{"compound": "Na2HOBr", "space_group": "P21/m, #11", "system": "(010) surface plane, film 7.4 angstroms in thickness", "method": "r2SCAN meta-GGA", "ionization potential (IP) [eV]": 6.02}
{"compound": "φ-Mn3Al10", "system": "Co_Mn defect, 1 in every 6 substituted", "method": "PET-OMat-S (machine-learned potential)", "substitution energy E_sub [eV]": -0.40}
{"compound": "rubidium potassium beryllium arsenide (Rb2K2BeAs2)", "space_group": "R-3m, #166", "method": "WC", "electron effective mass m* [m_0]": 0.22}
{"compound": "Zr2Nb2Ta4SiGe3", "space_group": "I4mm, #107", "method": "GAM", "ΔEf [eV/atom]": -0.51}
{"compound": "Sc2HfZn6 intermetallic", "space_group": "P6/mmm, #191", "method": "GGA-PBEsol", "ΔEf [eV/atom]": -0.34}
{"compound": "zirconium tantalum cobalt silicide (ZrTaCoSi2)", "space_group": "I-4m2, #119", "system": "(100) surface plane, film 5.7 angstroms in thickness", "method": "r2SCAN meta-GGA", "remark": "doubtful", "γ_surf [J/m²]": 2.07}
{"compound": "Cs3BP2", "space_group": "C2/c, #15", "system": "Sn_P defect, 1 in every 8 substituted", "method": "MVS", "M_tot per cell [Bohr magnetons]": 0.998, "maximum local spin moment [Bohr magnetons]": 0.213}
{"compound": "yttrium tungsten boride (YWB4)", "space_group": "Pbam, #55", "system": "(010) surface plane, film 17.4 angstroms in thickness", "method": "GGA-PBEsol", "γ_surf [J/m²]": 2.83}
{"compound": "YRh2B2C", "space_group": "I4/mmm, #139", "system": "(100) surface plane, film 5.6 angstroms in thickness", "method": "HSEsol", "DOS near EF (about ±0.2 eV) [states/eV per atom]": 0.233}
{"compound": "Ru5Rh7 intermetallic", "space_group": "P2/m, #10", "system": "V_Rh[0] defect (next to 10 Rh and 2 Ru), 24-atom supercell", "method": "HSE06 hybrid DFT", "DOS near EF (about ±0.4 eV) [states/eV per atom]": 0.837}
{"compound": "TeSe2", "space_group": "C2, #5", "system": "2D sheet, thickness of 5 layers", "method": "r2SCAN+D3(BJ)", "orientationally averaged effective hole mass (harmonic average) [m_0]": 0.332}
{"compound": "magnesium silver tin selenide (MgAg2SnSe4)", "space_group": "I-42m, #121", "system": "In_Sn defect, 1 in every 4 substituted", "method": "HSE06 hybrid DFT", "computed widest DOS gap near the Fermi level EF [eV]": 0.999, "computed energy separation between the highest filled and lowest empty states [eV]": 0.000}
{"compound": "CoNi2 intermetallic", "space_group": "Immm, #71", "system": "(001) surface plane, film 11.0 angstroms in thickness", "method": "GGA-PBEsol", "mean NN distance [angstrom]": 2.395, "slab thickness between the outermost nuclei [angstrom]": 9.615, "shortest interatomic distance [angstrom]": 2.363}
{"compound": "NaBTiO4", "space_group": "I-4, #82", "system": "(100) surface plane, film 12.3 angstroms in thickness", "method": "HISS", "remark": "doubtful: it includes the strain energy of another functional's geometry", "γ_surf [J/m²]": 1.99}
{"compound": "Zr2Rh2Au", "space_group": "P4/mbm", "system": "(100) surface, 11.0 Å film", "method": "rev-vdW-DF2", "remark": "doubtful: the cells may differ in a second way, such as a distortion that only some of them made, so their differences needn't come from the stated change", "DOS near EF (about ±0.2 eV) [states/eV per atom]": 0.581}
{"compound": "Sr2AgGa intermetallic", "space_group": "P4/mmm, #123", "system": "(110) surface plane, film 5.4 angstroms in thickness", "method": "r2SCAN meta-GGA", "mean NN distance [angstrom]": 3.128, "slab thickness between the outermost nuclei [angstrom]": 3.083, "shortest interatomic distance [angstrom]": 3.102}
{"compound": "Ba2Cu3Se2O2", "space_group": "I4/mmm, #139", "method": "MACE-MPA-0 (machine-learned potential)", "ΔEf [eV/atom]": -1.30}
{"compound": "ordered Mg0.5Hg0.5S", "space_group": "Cm, #8", "method": "GGA-PBEsol", "polycrystalline transverse sound velocity [km/s]": 1.975, "Debye temperature derived from elastic moduli [K]": 236.6}
{"compound": "Ca2GeS4", "space_group": "Fddd", "system": "(001) surface, 11.3 Å film", "method": "DFT-LDA", "ionization potential (IP) [eV]": 6.28}
{"compound": "Zr2Sb", "space_group": "I4/mmm", "system": "neutral Sb vacancy, 30-atom cell", "method": "GGA-PBEsol", "DOS near EF (about ±0.4 eV) [states/eV per atom]": 0.756}
{"compound": "francium zinc telluride (Fr2Zn2Te3)", "space_group": "C2/m, #12", "method": "r2SCAN meta-GGA", "ΔEf [eV/atom]": -0.84}
{"compound": "strontium platinum copper silicide (SrPt2CuSi2)", "space_group": "P-3m1, #164", "system": "(10-10) surface plane, film 10.8 angstroms in thickness", "method": "GGA-PBEsol", "computed band gap [eV]": 0.00}
{"compound": "ScAgF4", "space_group": "P21/c", "system": "(110) surface, 9.7 Å film", "method": "HSE06 hybrid DFT", "ionization potential (IP) [eV]": 7.76}
{"compound": "indium manganese iodide (InMnI3)", "space_group": "C2/m, #12", "method": "BEEF-vdW", "remark": "not the ground state", "magnetic moment per atom [μB per atom]": 1.00}